Zn2AuPd5Ca8 in Fmm2, ordered, space group Fmm2, 17% unlike pairs by SevenNet-l3i5 (machine-learned potential) → energy relative to the Fmm2 order with 33% unlike pairs 4.031 meV/atom